compound, case, theory, remark, result
gas-phase reaction Li(OiPr) → LiH + Me2CO, -, ωB97M(2)//ωB97M-V, not checked against measurements; the saddle lies below the separated products, "ΔH^‡(298 K), single step 118.8 kJ mol⁻¹"
gas-phase reaction Mg(vinyl)2 → MgH(vinyl) + C2H2, -, r²SCAN-D4//PBE0-D3(BJ), not checked against measurements, "ΔH^‡(298 K), single step 174.4 kJ mol⁻¹"
bimolecular gas-phase abstraction step CF₃ + SiH₂Cl₂ → CHF₃ + SiHCl₂, -, CCSD(T)//ωB97X-D3(BJ), the same calculation in ωB97M-V missed its lab check on activation energies, activation enthalpy at 298 K relative to the separated reactants on the doublet surface 26.9 kJ mol⁻¹
gas-phase reaction InH2(NHMe) → InH3 + HN=CH2, -, ωB97M(2)//PBE0-D3(BJ), not checked against measurements, "ΔH^‡(298 K), single step 145.2 kJ mol⁻¹"
gas-phase protolysis CoCp(CO)2 + HCl → CoCl(CO)2 + CpH, -, PW6B95-D3(BJ)//ωB97X-D3(BJ), the same calculation in ωB97M-V missed its lab check on activation energies, activation enthalpy at 298 K relative to the separated reactants on the triplet surface 57.3 kJ mol⁻¹
the gas-phase reaction Si2H6 + HF → SiH3F + SiH4, -, PBE0-D3(BJ), not checked against measurements; the barrier from the reactants' complex may be much higher, "apparent enthalpy barrier of the single step at 298 K, relative to infinitely separated reactants 135.6 kJ mol⁻¹; entropic term ΔS‡ of the one-step barrier at 298 K and 1 bar, measured from separated reactants -129 J/(mol K)"
gas-phase reaction PCl3 + H2O → PCl2(OH) + HCl, -, ωB97M-V//PBE0-D3(BJ), not checked against measurements; the barrier from the reactants' complex may be much higher, "apparent enthalpy barrier of the single step at 298 K, relative to infinitely separated reactants 177.7 kJ mol⁻¹; Δ‡G (one step, 298 K, 1 bar, from separated reactants) 219 kJ mol⁻¹; Δ‡G (one step, 500 K, 1 bar, from separated reactants) 248 kJ mol⁻¹; Δ‡G (one step, 700 K, 1 bar, from separated reactants) 278 kJ mol⁻¹"
gas-phase reaction Hf(iPr)(OMe)3 → HfH(OMe)3 + propene, -, PBE0-D3(BJ), not checked against measurements, "ΔH^‡(298 K), single step 144.4 kJ mol⁻¹; one-step entropy change on activation at 298 K and 1 bar -16 J/(mol K)"
gas-phase reaction Zr(NMe2)3(NEt2) → ZrH(NMe2)3 + EtN=CHMe, -, ωB97M(2)//PBE0-D3(BJ), not checked against measurements; the saddle lies below the separated products, "ΔH^‡(298 K), single step 152.5 kJ mol⁻¹"
gas-phase oxidative addition Rh(C2H4)Cp + CH3CH2I → Rh(C2H4)(C2H5)CpI, -, ωB97M-V//ωB97X-D3(BJ), this method missed its lab check on activation energies; backside and radical paths weren't searched, "ΔH‡ (298 K, singlet path, vs. separated reactants) 14.0 kJ mol⁻¹"
gas-phase reaction Bi(NEtMe)3 + NH3 → Bi(NH2)(NEtMe)2 + HNEtMe, -, ωB97M-V//PBE0-D3(BJ), not checked against measurements; the barrier from the reactants' complex may be much higher, "apparent enthalpy barrier of the single step at 298 K, relative to infinitely separated reactants 59.7 kJ mol⁻¹; Δ‡G (one step, 298 K, 1 bar, from separated reactants) 106 kJ mol⁻¹; Δ‡G (one step, 500 K, 1 bar, from separated reactants) 138 kJ mol⁻¹; Δ‡G (one step, 700 K, 1 bar, from separated reactants) 168 kJ mol⁻¹"
gas-phase ligand-exchange reaction AlH(CH₃)₂ + SiCl₄ → AlH(CH₃)Cl + SiCl₃CH₃, -, PW6B95-D3(BJ)//ωB97X-D3(BJ), not checked against measurements, "ΔH‡ (298 K, singlet path, vs. separated reactants) 67.9 kJ mol⁻¹"
gas-phase reaction PbH4 → PbH2 + H2, -, ωB97M(2)//PBE0-D3(BJ), not checked against measurements, "ΔH^‡(298 K), single step 176.4 kJ mol⁻¹"
gas-phase reaction SiF2(CH3)2 → SiF2CH2 + CH4, -, ωB97M(2)//PBE0-D3(BJ), the same calculation in ωB97M-V missed its lab check on main-group barriers, ΔH‡_298 (single step) 391.8 kJ mol⁻¹
gas-phase reaction CoCp2 + HF → CoCpF + CpH, -, PBE0-D3(BJ), not checked against measurements; a ground state's spin is unsure; the products need a change of spin; the barrier from the reactants' complex may be much higher, "apparent enthalpy barrier of the single step at 298 K, relative to infinitely separated reactants 78.4 kJ mol⁻¹; entropic term ΔS‡ of the one-step barrier at 298 K and 1 bar, measured from separated reactants -125 J/(mol K)"
gas-phase reaction Sn(OEt)2 → SnH(OEt) + MeCHO, -, ωB97M-V//PBE0-D3(BJ), not checked against measurements; the saddle lies below the separated products, "ΔH^‡(298 K), single step 123.6 kJ mol⁻¹; ΔG^‡ for one step at 298 K, 1 bar 125 kJ mol⁻¹; ΔG^‡ for one step at 500 K, 1 bar 125 kJ mol⁻¹; ΔG^‡ for one step at 700 K, 1 bar 124 kJ mol⁻¹"
the gas-phase reaction Si2H6 → SiH4 + SiH2, -, RPBE//ωB97M-V, the same calculation in ωB97M-V missed its lab check on main-group barriers; the saddle lies below the separated products, ΔH‡_298 (single step) 161.7 kJ mol⁻¹
gas-phase reaction SiCl(CH3)3 + Si(NH2)3 → Si(CH3)3 + SiCl(NH2)3, "second reactant: a molecular model of a K centre, which is a threefold Si with an unpaired electron; surface modeled: silicon nitride", ωB97M-V//ωB97X-D3(BJ), not checked against measurements, activation enthalpy at 298 K relative to the separated reactants on the doublet surface 53.8 kJ mol⁻¹
gas-phase reaction AlH2(tBu) → AlH + isobutane, -, CCSD(T)//PBE0-D3(BJ), not checked against measurements, "ΔH^‡(298 K), single step 229.7 kJ mol⁻¹"
gas-phase reaction Rh(acac)(cod) → Rh(CH3)(cod) + CH3C(O)CHCO, "acac: acetylacetonate, cod: 1,5-cyclooctadiene", r²SCAN+rVV10//PBE0-D3(BJ), "the same calculation in ωB97M-V missed its lab check on main-group barriers; the saddle lies below the separated products; a bond opens before this saddle, over an unknown barrier", ΔH‡_298 (single step) 156.3 kJ mol⁻¹
gas-phase oxygen transfer Ir(acac) + N2O → IrO(acac) + N2, acac: acetylacetonate, ωB97M-V//ωB97X-D3(BJ), this method missed its lab check on activation energies; strong spin-orbit coupling is left out, activation enthalpy at 298 K relative to the separated reactants on the triplet surface 0.1 kJ mol⁻¹
the gas-phase ligand exchange Cu(acac)2 + SiH3N(CH3)2 → Cu(N(CH3)2)(acac) + SiH3OC(CH3)(CHC(CH3)(O)), acac: acetylacetonate, r²SCAN-D4//ωB97X-D3(BJ), not checked against measurements; the saddle lies below the separated products, activation enthalpy at 298 K relative to the separated reactants on the doublet surface 62.0 kJ mol⁻¹
gas-phase reaction Co(MeCp)(CO)2 + NH3 → Co(NH2)(CO)2 + MeCpH, -, r²SCAN-D4//PBE0-D3(BJ), not checked against measurements; the saddle lies below the separated products; the products need a change of spin; the barrier from the reactants' complex may be much higher, "apparent enthalpy barrier of the single step at 298 K, relative to infinitely separated reactants 167.7 kJ mol⁻¹"
gas-phase reaction VCp2 + NH3 → VCp(NH2) + CpH, -, PBE0-D3(BJ), not checked against measurements; the saddle lies below the separated products; the barrier from the reactants' complex may be much higher, "apparent enthalpy barrier of the single step at 298 K, relative to infinitely separated reactants 150.6 kJ mol⁻¹; entropic term ΔS‡ of the one-step barrier at 298 K and 1 bar, measured from separated reactants -118 J/(mol K)"